DFT results

Task: estimate the r2SCAN meta-GGA result for rock salt VN (space group No. 225).
Answer: near-Fermi-level density of states (DOS, window half-width ≈ 0.2 eV) 0.836 states/eV per atom and average Fermi velocity 4.452 10⁵ m/s

Q: What does DFT-LDA give for PtIrSi2 (space group Pmn21) (+1% biaxial strain in the (001) plane)?
A: The near-Fermi-level density of states (DOS, window half-width ≈ 0.2 eV) is 0.132 states/eV per atom, the strain energy per atom is 3.356 meV atom⁻¹ and the mean in-plane stress (negative in compression) is 3.747 GPa.

Task: estimate the revPBE result for nickel phosphide (Ni3P) (space group No. 194) (same cell size and shape as Ni3As).
Answer: near-Fermi-level density of states (DOS, window half-width ≈ 0.2 eV) 0.952 states/eV per atom

Q: What does DFT (PBE) give for FeIrP (space group Amm2) (-1% biaxial strain in the (001) plane) (remark: doubtful)?
A: The near-Fermi-level density of states (DOS, window half-width ≈ 0.2 eV) is 0.367 states/eV per atom and the spin polarisation near the Fermi level is -59.90 %.

Task: estimate the DFT (PBE) result for InGa2SbAs2 (space group P3m1) (remark: doubtful).
Answer: near-Fermi-level density of states (DOS, window half-width ≈ 0.2 eV) 0.026 states/eV per atom

Q: What does DFT (PBE) give for the Al-Cu compound AlCu (space group No. 166) (under biaxial strain of +1.6% in the (10-10) plane)?
A: The near-Fermi-level density of states (DOS, window half-width ≈ 0.2 eV) is 0.330 states/eV per atom, the strain energy per atom is 3.072 meV atom⁻¹ and the mean in-plane stress (negative in compression) is 2.502 GPa.

Q: What does DFT (PBEsol) give for WMoFeB2 (space group Cmmm)?
A: The near-Fermi-level density of states (DOS, window half-width ≈ 0.2 eV) is 0.520 states/eV per atom, the spin polarisation near the Fermi level is -36.17 % and the max. atomic spin moment m_s is 1.534 μB.

Task: estimate the SCAN result for titanium cobalt silicide (TiCoSi) (space group No. 189) ((0001) in-plane biaxial strain of -4.5%, no out-of-plane cell relaxation).
Answer: near-Fermi-level density of states (DOS, window half-width ≈ 0.2 eV) 0.501 states/eV per atom

Task: estimate the revTPSS result for D0a NbNi3 (under biaxial strain of +2.4% in the (010) plane).
Answer: near-Fermi-level density of states (DOS, window half-width ≈ 0.2 eV) 0.655 states/eV per atom

Q: What does vdW-DF-cx give for L12 TaIr3 (space group Pm-3m)?
A: The near-Fermi-level density of states (DOS, window half-width ≈ 0.2 eV) is 0.362 states/eV per atom, the average Fermi velocity is 6.175 10⁵ m/s, the G_Hill is 227.4 GPa, the Young's modulus (Voigt–Reuss–Hill average) is 563.5 GPa, the single-crystal elastic constant C11 is 579.8 GPa and the single-crystal elastic constant C12 is 249.9 GPa.

Q: What does DFT (PBE) give for magnesium platinum arsenide (Mg3Pt3As4) (space group No. 215)?
A: The near-Fermi-level density of states (DOS, window half-width ≈ 0.2 eV) is 0.522 states/eV per atom.

Q: What does DFT-LDA give for the Ag-In-Sn compound Ag6InSn (space group No. 123)?
A: The near-Fermi-level density of states (DOS, window half-width ≈ 0.2 eV) is 0.286 states/eV per atom.

Q: What does DFT-LDA give for the Hf-Ta-Ga compound HfTaGa4 (space group No. 47)?
A: The near-Fermi-level density of states (DOS, window half-width ≈ 0.2 eV) is 0.425 states/eV per atom.

Q: What does r²SCAN+rVV10 give for CdB4Sn (space group No. 47)?
A: The near-Fermi-level density of states (DOS, window half-width ≈ 0.2 eV) is 0.256 states/eV per atom.

Q: What does r²SCAN+rVV10 give for Pb2CdSeTe2 (space group No. 107) (remark: doubtful)?
A: The near-Fermi-level density of states (DOS, window half-width ≈ 0.2 eV) is 0.037 states/eV per atom.

Task: estimate the DFT (PBEsol) result for Na6SiTe (space group No. 47).
Answer: near-Fermi-level density of states (DOS, window half-width ≈ 0.2 eV) 0.263 states/eV per atom

Q: What does LAK give for CdTiO2Se (space group No. 123)?
A: The near-Fermi-level density of states (DOS, window half-width ≈ 0.2 eV) is 0.107 states/eV per atom.

Task: estimate the r2SCAN meta-GGA result for TiTaNbN3 (space group P3m1) (at 5 GPa).
Answer: near-Fermi-level density of states (DOS, window half-width ≈ 0.2 eV) 0.392 states/eV per atom

Q: What does DFT (PBEsol) give for the Cu-Ni compound Cu5Ni (space group No. 187)?
A: The near-Fermi-level density of states (DOS, window half-width ≈ 0.2 eV) is 0.452 states/eV per atom, the unscreened plasma energy averaged over polarisation directions is 6.847 eV, the in-plane Drude plasma frequency is 7.296 eV, the free-carrier plasma energy in the c direction is 5.847 eV, the orientation-averaged ρλ product is 7.292 10⁻¹⁶ Ω m² and the bulk resistivity × MFP, basal plane is 6.210 10⁻¹⁶ Ω m².

Task: estimate the DFT-LDA result for hexagonal VB2 (under biaxial strain of -2% in the (0001) plane).
Answer: near-Fermi-level density of states (DOS, window half-width ≈ 0.2 eV) 0.427 states/eV per atom and average Fermi velocity 4.809 10⁵ m/s

Task: estimate the DFT (PBEsol) result for Ni2CuAl3 (space group P4mm) (+1.6% uniaxial strain along [001]).
Answer: near-Fermi-level density of states (DOS, window half-width ≈ 0.2 eV) 0.348 states/eV per atom, strain energy per atom 1.335 meV atom⁻¹ and σ (uniaxial, tension positive) 2.223 GPa

Q: What does WC give for the Fe-Cd-In compound FeCdIn8 (space group No. 21) (+3.6% [010]/[100] shear strain)?
A: The near-Fermi-level density of states (DOS, window half-width ≈ 0.2 eV) is 0.576 states/eV per atom, the spin polarisation near the Fermi level is -33.25 %, the max. atomic spin moment m_s is 2.078 μB, the strain energy per atom is 0.847 meV atom⁻¹ and the tangential stress is 0.306 GPa.

Q: What does r2SCAN meta-GGA give for the Pt-La compound Pt2La (space group No. 227) (same cell size and shape as Mg2La) (remark: doubtful)?
A: The near-Fermi-level density of states (DOS, window half-width ≈ 0.2 eV) is 0.512 states/eV per atom.

Task: estimate the DFT (PBE) result for lutetium lead sulfide (Lu3PbS4) (space group No. 221).
Answer: near-Fermi-level density of states (DOS, window half-width ≈ 0.2 eV) 0.437 states/eV per atom, G_Hill 37.21 GPa, Young's modulus (Voigt–Reuss–Hill average) 96.91 GPa, single-crystal elastic constant C11 190.4 GPa, single-crystal elastic constant C12 27.35 GPa and single-crystal elastic constant C44 20.63 GPa

Q: What does DFT (PBEsol) give for hafnium zirconium molybdenum nitride (Hf2ZrMoN4) (space group No. 156) (at a pressure of 5 GPa)?
A: The near-Fermi-level density of states (DOS, window half-width ≈ 0.2 eV) is 0.396 states/eV per atom.

Task: estimate the r2SCAN meta-GGA result for Sn2CGe (space group No. 160) (ε = +2% along [1-100], all other strain components zero).
Answer: near-Fermi-level density of states (DOS, window half-width ≈ 0.2 eV) 0.156 states/eV per atom and average Fermi velocity 4.330 10⁵ m/s

Task: estimate the DFT-LDA result for the Ti-Nb-Rh-Al compound TiNbRh4Al2 (space group No. 25) (same cell size and shape as TiNbCo4Al2).
Answer: near-Fermi-level density of states (DOS, window half-width ≈ 0.2 eV) 0.627 states/eV per atom

Task: estimate the r²SCAN+rVV10 result for the Nb-Mo-Pt compound NbMoPt6 (space group No. 187) (+2% [0001] uniaxial strain).
Answer: near-Fermi-level density of states (DOS, window half-width ≈ 0.2 eV) 0.514 states/eV per atom

Task: estimate the r2SCAN meta-GGA result for the La-Pt-Al compound LaPtAl3 (space group No. 107).
Answer: near-Fermi-level density of states (DOS, window half-width ≈ 0.2 eV) 0.461 states/eV per atom

Task: estimate the rSCAN result for tantalum niobium molybdenum phosphide (TaNbMo2P4) (space group No. 38).
Answer: near-Fermi-level density of states (DOS, window half-width ≈ 0.2 eV) 0.459 states/eV per atom

Q: What does DFT-LDA give for MoAlGe (space group P3212) (-1.2% biaxial strain in the (0001) plane)?
A: The near-Fermi-level density of states (DOS, window half-width ≈ 0.2 eV) is 0.575 states/eV per atom.

Task: estimate the DFT (PBE) result for molybdenum zirconium nitride (MoZrN2) (space group No. 58).
Answer: near-Fermi-level density of states (DOS, window half-width ≈ 0.2 eV) 0.468 states/eV per atom